First-principles data

Calculations on TiSi2 (titanium disilicide) [Fddd] (C54 phase, b < a < c, (011)[01-1] shear, all other stress components relaxed) with r²SCAN (remark: past the first instability in r2SCAN) yield a distance between the Ti-Si neighbours that the load stretches most (at 21% shear strain) of 3.032 Å, a distance between the Ti-Si neighbours that the load stretches most (at 24.5% shear strain) of 3.094 Å, a distance between the Ti-Si neighbours that the load stretches most (at 28% shear strain) of 3.161 Å and a distance between the Ti-Si neighbours that the load stretches most (at 31.5% shear strain) of 3.232 Å.